Calculations on Ga₂Al₂SiO₈ (C2/m, no. 12) (-0.8% biaxial strain in the (001) plane) with DFT (PBE) yield a d_max from Al to its first coordination shell of 2.006 Å and an εzz (z normal to the (001) plane) of 0.489 %.